DFT results

crystal & symmetry & system & functional & result \\
\hline
NbRu5 & Cmmm & (100) surface, 5.7 Å film & optB88-vdW & work function φ 4.56 eV \\
Cd$_{2}$AlGaBi$_{2}$Te$_{2}$ & Pm, No. 6 & - & SevenNet-0 (machine-learned potential) & CdGaBiTe–CdAlBiTe mixing energy (R3m endmembers as reference) -1.156 meV/atom \\
SnPtO$_{4}$(100) & Cmmm, No. 65 & 9.8 Å film & BEEF-vdW & work function φ 7.65 eV \\
FeRh$_{2}$Co & I$\bar{4}$m2, No. 119 & - & BLYP & calculated bandgap 0.00 eV \\